double perovskite Sr2ScNbO6 (space group P21/c) by r2SCAN meta-GGA → electron density of states mass 1.4 m_e, effective density of conduction states at 300 K 4e+19 per cm³, distance to the next conduction band 0.00 eV, hole mass 3.7 m_e, hole density of states mass 10 m_e, effective density of valence states at 300 K 7.9e+20 per cm³